Computed values

Ge4SiTe5 [R3m] by r2SCAN+rVV10 -> density 5.96 g/cm³, energy above competing phases 86 meV/atom, cohesive energy 3.34 eV/atom